Simulation summary

* rutile magnesium fluoride: HSE06+D3 static dielectric constant ε0 5 [measured: static permittivity 5.1 (ceramic, hot-pressed)]
* post-perovskite CaPtO3: vdW-DF2 aggregate shear modulus 64.2 GPa, aggregate Young's modulus 166 GPa, isotropic Poisson's ratio 0.295, elastic constant C11 292 GPa, elastic constant C12 78.5 GPa, elastic constant C13 51.3 GPa